| compound | symmetry | theory | result |
|---|---|---|---|
| LuBeGe(101̄1) surface | P6̄m2, hexagonal | r2SCAN+rVV10 | surface energy γ 1.71 J/m2 |
| Ti₂Si₂O₇(110) surface | C2/m, monoclinic | r2SCAN+rVV10 | E_vac − E_VBM 4.46 eV |
| scandium tungstate | Pbcn, orthorhombic | HSE06 hybrid DFT | calculated band-gap energy 5.77 eV |
| SnV₆O₁₂(101̄1) surface | R3̄, rhombohedral | r2SCAN meta-GGA | surface energy γ 0.92 J/m2 |
| ScTiAs | P4/nmm, tetragonal | r2SCAN+rVV10 | average volume per atom 17.7 Å3/atom |
| In₂PbSe | I4̄2d, tetragonal | r2SCAN+rVV10 | formation energy per atom -0.20 eV atom⁻¹ |
| ordered Ga₀.₇₅Al₀.₂₅P | P4̄3m, cubic | r2SCAN meta-GGA | shear modulus G 56 GPa; Young's modulus (Y) 139 GPa |
| NaNbO(P2O7) | P21/c | r2SCAN, of the electrons alone, at long wavelengths | n_max − n_min 0.114; refractive index 1.639 |